Within hybrid DFT (HSE06), Co incorporated on the Hf sublattice (Co_Hf) in tetragonal hafnium orthosilicate (space group I4₁/amd, #141) (charge -1, spin 2, about C2v symmetry, nucleus: Hf with 8 O at 2.10 to 2.28 Å, 3.49 Å from the atom with the most spin, mean of 2 alike) (remark: hardly checked against measurements for such a metal; the isotropic part lacks core polarization) is found to have an isotropic ¹⁷⁷Hf hyperfine coupling a of -1.31 MHz and an axial ¹⁷⁷Hf hyperfine coupling b (A∥ = a + 2b) of -0.09 MHz.

Co incorporated on the Hf sublattice (Co_Hf) in ordered Hf₀.₅Zr₀.₅O₂ (space group Pc, #7) (polar orthorhombic phase, Hf and Zr in alternate (001) planes, charge -1, spin 2, about C1 symmetry, nucleus: Hf with 7 O at 2.02 to 2.31 Å, 3.7 Å from the atom with the most spin) was studied in r2SCAN on HSE06 geometries (remark: hardly checked against measurements for such a metal; the isotropic part lacks core polarization), where its isotropic ¹⁷⁷Hf hyperfine coupling a equals 2.16 MHz and its axial ¹⁷⁷Hf hyperfine coupling b (A∥ = a + 2b) equals 0.45 MHz.